Q: What does HSE06 (partly with r2SCAN force constants) + T-matrix and Boltzmann transport give for P-site Cl (ClP) in gallium monophosphide (neutral, Cl relaxed off the site, 1e20 defects/cm³) (remark: the same calculation in r2SCAN missed its lab check; rough, as an atom is too loosely held to be harmonic)?
A: The phonon thermal conductivity degradation (T = 300 K) is 79 % and the Δ(1/κ) at 300 K is 33 m K/kW.

Q: What does r2SCAN+rVV10 give for a single Ru adatom at an A step (square microfacet) of Ru(0001) whose edge carries Mn in every third site (remark: this method missed its lab check on barriers; the program warned about an electronic state; the added element's arrangement is assumed)?
A: The downhill exchange barrier at the step, from the upper edge is 0.433 eV and the Ehrlich–Schwöbel barrier via atomic exchange (saddle-point energy at the step minus that on the terrace) is 0.115 eV.

Task: estimate the HISS result for a C DB (three Si back bonds) with the DB atom replaced by As near the interface of SiO$_{2}$ on the (0001) and (000-1) faces of 4H-SiC (0.9 Å into the 4H-SiC from interface 2, the C face, (000-1), of 4H-SiC against SiO2) (remark: one site in one model; not checked against measurements).
Answer: passivation reaction energy (negative if exothermic) exchanging atoms with grey As and graphite (Fermi level at mid-gap of 4H-SiC) -0.49 eV

Q: What does LAK on r2SCAN geometries give for an O atom (bonded to 3 In and 1 Zn; to 1 In and 2 Zn without the defect; 2.68 Å from the defect) at an O vacancy with one H 3.7 Å away (charge -1; as H on metal; the missing O was bonded to 1 In and 2 Zn; the metals nearest to the vacant site are Zn at 1.7 Å, In at 1.8 Å, Zn at 1.8 Å, Zn at 3.0 Å and In at 3.4 Å) in amorphous oxide of In and Zn in the atomic ratio 2:1 (remark: such values missed their lab check; a learned potential made the glass; it may ionize in a larger cell; metals trap two of the electrons, and in HSE06 such forms are almost never as stable as charge +1; the sign means little, as η is near 1)?
A: The nuclear quadrupole coupling constant C_Q of ¹⁷O is -1.83 MHz.